Computed values

Ta4TeSe7 in P3m1
functional: optB86b-vdW
density of electronic states g(E) within roughly 0.4 eV on either side of the Fermi level: 0.515 states/eV per atom